{"formula": "InGaSe2", "case": "nanosheet", "xc": "LDA", "remark": "doubtful", "electron affinity (EA) [eV]": 4.5}
{"formula": "WMoS2Te2", "case": "nanosheet", "xc": "MS2", "remark": "doubtful", "electron affinity (EA) [eV]": 5.0}
{"formula": "WPCl", "case": "sheet, +2% biaxial strain in its plane", "xc": "rSCAN", "remark": "doubtful", "electron affinity (EA) [eV]": 5.7}
{"formula": "CaH2O2", "case": "sheet, on the lattice of CdH2O2", "xc": "r2SCAN", "electron affinity (EA) [eV]": 0.7}